r²SCAN+rVV10 run on Ba2AgBi2 (C2/m) finished: density of states at the Fermi level = 0.049 per eV per atom